Calculated properties

PBEsol run on RbMn5S8 in C2/m finished: density ρ = 4.527 g/cm³, average nearest-neighbour interatomic distance = 2.345 Å, a-axis lattice constant = 17.12 Å, cell parameter along the b axis = 3.283 Å, lattice constant c = 8.307 Å, β (conventional cell) = 104.3 deg
HSE06 run on rhombohedral Bi2Ag3Rb2Cs in R-3m, #166 finished: atomic volume = 37 A^3/atom